Simulation summary

Formula; Space group; Case; Method; Remark; Result; observed
InAlN2; -; (11-20) film, about 8 Å thick (on the ordered crystal's own axes), with Y for the outermost In; hybrid DFT (HSE06); -; calculated smallest direct gap 2.410 eV; -
Au(111) slab; -; t_film = 14.2 Å; rSCAN; -; density of states within about 0.2 eV of the Fermi level 0.270 states/eV per atom; -
Cd₂MgTeS₂; #9; -; PBE+D3(BJ); -; calculated band gap 1.21 eV; -
GaPd₂Sb(100) slab; #31; t_film = 7.4 Å; DFT (PBEsol); -; density of states within about 0.2 eV of the Fermi level 0.444 states/eV per atom; -
Sn₂SiGe₃; #156; -; DFT (PBE); -; "lattice constant a 4.249 Å; lattice constant c 10.43 Å"; -
Al₂GaP₃(112̄0) slab; #156; t_film = 3.9 Å; HSE06@PBE; -; ionization potential 6.36 eV; -
marcasite FeTe2; Pnnm; -; DFT (PBEsol); -; energy of formation -0.28 eV per atom; formation enthalpy = -17.2 kcal/mol (298 K)
NbSb₃O₁₀; #8; -; DFT (PBE); doubtful: it includes the strain energy of another functional's geometry; energy of formation -1.56 eV per atom; -
InGa3Al2P6; C2; -; GFN1-xTB (tight binding); -; elastic Debye temperature 380.3 K; -
CoRh; #166; -; DFT (PBE); -; volume 12.8 Å³ per atom; -
ordered In₀.₂Ga₀.₈Sb(112̄0) slab; #160; t_film = 8.8 Å; RPBE; doubtful: it includes the strain energy of another functional's geometry; surface energy 0.30 J/m²; -
ordered Hf₀.₂₅Zr₀.₅Ti₀.₂₅O₂; #111; -; DFT-LDA; -; volume 10.4 Å³ per atom; -
fcc NiH; -; Bᵢ⁰, 32-site supercell; r²SCAN+rVV10; -; density of states within about 0.4 eV of the Fermi level 0.342 states/eV per atom; -
ordered LiAl₀.₅In₀.₅Te₂; #82; -; DFT-LDA; -; calculated band gap 1.71 eV; -
BaLi₄N₂(110) slab; #141; t_film = 5.4 Å; DFT (PBE); -; work function 2.03 eV; -
TiMo3; Pm-3n; -; DFT (PBEsol); -; lattice constant a 4.984 Å; -
InP; -; (110) slab, ca. 8 Å thick, outermost phosphorus exchanged for antimony; PBE+D4; -; ionization potential 4.21 eV; -
hexagonal close-packed Ag; -; -; SCC-DFTB (tight binding); -; "density of states within about 0.2 eV of the Fermi level 0.342 states/eV per atom; mean Fermi velocity 11.48 10⁵ m/s"; -
Ta₃Se₂S₂; #8; -; DFT (PBE); -; "density 9.716 g/cm³; mean distance to the nearest neighbour 2.520 Å; lattice constant a 13.88 Å; lattice constant b 3.307 Å; lattice constant c 6.229 Å; β of the conventional cell 113.9 °"; -
W₂TaN₃; #155; -; WC; doubtful: it includes the strain energy of another functional's geometry; energy of formation -0.63 eV per atom; -
AlPt₂Ti₂As(100) slab; #31; t_film = 5.8 Å; DFT (PBEsol); doubtful: the cells may differ in a second way, such as a distortion that only some of them made, so their differences needn't come from the stated change; work function 4.37 eV; -
cubic LaH₃(110) slab; -; t_film = 7.9 Å; DFT (PBE); -; ionization potential 2.96 eV; -
Sn₃PbO₈(100) slab; #65; t_film = 10.2 Å; PBE+D3; doubtful: it includes the strain energy of another functional's geometry; surface energy 1.30 J/m²; -
HgS; -; (110) slab, ~10 Å thick; DFT-LDA; -; calculated smallest direct gap 0.463 eV; -